Gd₃Cu₃Sb₄ [No. 220], Si(Sb), 1 out of 16 by MACE-MPA-0 (machine-learned potential) -> substitution energy 1.0 eV
La₆C₂N [No. 12] by PBEsol -> lowest optical phonon at the zone centre (negative if imaginary) 60.43 cm⁻¹
BaCu₂O₂ [No. 141], As(O), 1 out of 12 by r2SCAN -> substitution energy 3.8 eV
Ca₅ZnPb₃ [No. 193] by PET-OMAD-S (machine-learned potential) -> energy of formation -0.5 eV per atom
NiCuIn₄ [No. 123] by PBEsol -> density of states within about 0.2 eV of the Fermi level 0.352 states/eV per atom
C38-type MnAlGe, Au(Ge), 1 out of 8 by r2SCAN -> density of states within about 0.4 eV of the Fermi level 0.408 states/eV per atom, spin polarisation near the Fermi level 3.60 %, net spin moment of the cell 19.32 μB, largest spin moment on one atom 2.791 μB
Ta₂VO₆ [No. 162], (11-20) surface, thickness t = 10.3 Å by HSE12s -> theoretical band gap 1.8 eV
xifengite (Fe₅Si₃) by HSE06 -> density of states within about 0.4 eV of the Fermi level 0.263 states/eV per atom, spin polarisation near the Fermi level -24.40 %, largest spin moment on one atom 2.639 μB [lab value: ordered moment 1.55 μB (D8_8 (Mn5Si3 type), for Fe, 0 K, 6g site)]